Calculated properties

- m-phase ZrO2 (P21/c) with a carbon content of 3.12% of all cations, stress-free, one quasi-random Zr31CO64 cell: DFT-r2SCAN (remark: not checked against measurements) energy relative to the polar Pca21 phase -52.4 meV per formula unit
- isolated neutral Br–Rh atom pair, lowest electronic state found: scalar-relativistic r²SCAN (remark: the basis may hold a barely bound electron too tightly) energy of the next electron configuration found above the lowest (0.4 Å apart) 0.15 eV
- formation of [Zn(C2H8N2)2(H2O)2]²⁺ from [Zn(C2H8N2)(H2O)4]²⁺ and C2H8N2 with release of 2 H2O in aqueous solution, ligand, in any protonation state: ethylenediamine: r²SCAN-D4/SMD//B3LYP-D4 with no outer waters (remark: the same calculation in ωB97M-V/SMD missed its lab check; the method's mean absolute error on like measurements is 8.8 log units) log10 of the binding constant at 25 °C 9.5
- zero-bias MIM junction of FE Hf0.5Zr0.5O2(001) (Pca2_1) with Mo(110) on both sides, 8 cation planes thick, ordered alloy, bcc Mo strained to fit the film, abrupt single-domain model, polarization counted from cubic fluorite, with 1/2 O added for each outermost cation at its top interface, at the top electrode: r²SCAN+rVV10 (remark: this method missed its lab check; includes any change in the interface's bonding) change in the electron barrier on polarization switching (pointing away from the electrode minus toward it) -0.09 eV, change in the electron barrier on polarization switching (pointing away from the electrode minus toward it, scaled to a thick film) -0.09 eV, effective screening length -0.007 Å
- bare monoclinic ZrO2(-111), O atom (bonded to H and C, and to Zr of the surface; donating an H bond to O) of intact adsorbed MeOH, coverage 0.75 per nm²: HSE06 ΔSCF on r²SCAN+rVV10 geometries (remark: not checked against measurements) core-level O 1s binding-energy shift (relative to O bonded to H and C in gaseous MeOH) -1.31 eV
- isolated neutral He–N atom pair, lowest electronic state found, relative to the separate atoms: scalar-relativistic CCSD(T) (remark: not checked against measurements) interaction energy (0.05 Å apart) 3042.0 eV, interaction energy (0.07 Å apart) 1970.0 eV, interaction energy (0.1 Å apart) 1209.2 eV, interaction energy (0.125 Å apart) 874.9 eV, interaction energy (0.15 Å apart) 661.7 eV, interaction energy (0.2 Å apart) 407.7 eV
- LiMg2Ga in Fm-3m: r²SCAN + Boltzmann transport with electron-phonon scattering (remark: this method missed its lab check) phonon-limited resistivity at 295 K 25.7 μΩ cm, electron mean free path at 295 K, as ρλ over the phonon-limited resistivity 9.32 nm
- aqueous [Ba(H3SiO4)(H2O)7]⁺, dodecahedral, singlet, ligand bound by 1 OH, protonated at O ×2 and coordinated O; ligand, in any protonation state: silicate: ωB97M-V/SMD//B3LYP-D4 with 12 explicit outer waters total intrinsic atomic orbital charge on the outer waters 0.37 e
- a-HfO2 (6.7 OH/nm²), surface O atom (bonded to Hf, and to W of the adsorbate; 0.9 Å below the adsorbate-free surface's top heavy atom) beside intact adsorbed WF6, coverage 0.84 per nm²: PBEsol ΔSCF on r²SCAN+rVV10 geometries (remark: its lab check passed, but had no case like this; one small patch, and a learned potential made the glass; partly dissociated, with a bond stretched by over 18%; a bond of the surface opens) core-level O 1s binding energy (from the vacuum level of the adsorbate-free surface, calibrated to one measured line) 535.92 eV, core-level O 1s binding-energy shift (relative to the substrate's own line) 1.41 eV
- second transition state in the aqueous cleavage of the Ge-F bond of Ge(OH)3-F by H2O2 (keeping its O-O bond), 3 further explicit waters, etchant at 1 mol/L, associative path; at this point: H transfer: B3LYP-D4/C-PCM Ge-F distance (bond to the leaving group) 1.821 Å, magnitude of the imaginary frequency 415 cm-1
- non-crystalline Si3N4 with surface concentrations [NH2] = 4.3 nm⁻² and [NH] = 4.3 nm⁻², etch step (*N)2(*NH)SiF + HF(g) + H2O(g) → (*N)(*NH)SiF2 + *NH + H2O(g) (HF breaking the Si-N back bond (to *N), with H2O as the proton's relay), at the Si that starts bonded to F at 1.61, N at 1.70, N at 1.78 and N at 1.82 Å, whose 1.78 Å bond breaks, 1.16 nm² cell: r²SCAN+rVV10 (remark: not checked against measurements; one patch of a glass that a learned potential made; one site of one small amorphous model; the surface is metastable, as it has a lower form) co-adsorption energy of both molecules before reaction (negative if bound) -1.42 eV, reaction energy (from the separated reactants to the separated products, at the best site found) -2.26 eV
- Mo/N-terminated β-Mo2N(001) with adsorbed MoO2Cl: optB88-vdW//rev-vdW-DF2 (remark: the same calculation in rev-vdW-DF2 missed its lab check on binding energies) harmonic free energy of adsorption at 10 Pa (200 °C) -3.88 eV, harmonic free energy of adsorption at 10 Pa (300 °C) -3.57 eV, harmonic free energy of adsorption at 10 Pa (400 °C) -3.27 eV
- bare NiSi(010), in the setting Pnma, whose b is the shortest axis, Cl atom (bonded to Ti, and to Si of the surface; one of 2 alike) of intact adsorbed TiCl4, coverage 0.89 per nm²: PBEsol ΔSCF on r²SCAN+rVV10 geometries (remark: not checked against measurements; the thin slab distorts; the surface is metastable, as it has a lower form; may be in another magnetic state; at best metastable, as a reacted form is lower) core-level Cl 2p3/2 binding-energy shift (relative to Cl bonded to Ti in gaseous TiCl4, after adding the adsorbate-free surface's work function) -2.01 eV
- wurtzite GaN with Mg on 4.17% of the cation sites and Zr on 4.17% of the cation sites, stress-free, one quasi-random Ga44Mg2Zr2N48 cell, uniform polarization reversal through the layered hexagonal structure: DFT-PBEsol (remark: the same calculation in r2SCAN+rVV10 missed its lab check; real films switch at far lower fields) intrinsic coercive field from the path's steepest slope (forward) 34.6 MV/cm, intrinsic coercive field from the path's steepest slope (backward) 33.6 MV/cm
- HBr adsorbed on TiN(111) terminated by a complete O layer on the sites of the next N layer, coverage 1.08 per nm², intact: r²SCAN+rVV10 (remark: an idealized termination) deformation energy of the surface 0.01 eV, deformation energy of the adsorbate 0.00 eV, interaction energy of the deformed adsorbate and surface -0.21 eV, nonlocal dispersion term of the adsorption energy -0.12 eV, zero-point energy change on adsorption 0.03 eV, highest harmonic wavenumber of the adsorbate 2516 cm-1
- a-SiO2 (4.1 OH/nm²), etch step (*O)3Si(OH) + H3PO4(g) → (*O)2Si(OH)(OPO(OH)2) + *OH (H3PO4 breaking the Si-O back bond), at the Si that starts bonded to O at 1.59, O at 1.62, O at 1.64 and O at 1.65 Å, whose 1.65 Å bond breaks, 1.45 nm² cell: transition-state theory on HSE06-D3(BJ)//r²SCAN+rVV10 with a CCSD(T) cluster correction (remark: r2SCAN+rVV10 missed its lab check on barriers; a higher saddle may lie on the way; one patch of a glass that a learned potential made; one site of one small amorphous model; the surface is metastable, as it has a lower form) log10 of the rate of crossing the barrier in s⁻¹ (from the gas at 1 Torr, per free site, 600 °C) 0.8, log10 of the rate constant of crossing the barrier in s⁻¹ (from the adsorbed state, 25 °C) -7.4, log10 of the rate constant of crossing the barrier in s⁻¹ (from the adsorbed state, 250 °C) 1.2, log10 of the rate constant of crossing the barrier in s⁻¹ (from the adsorbed state, 600 °C) 5.8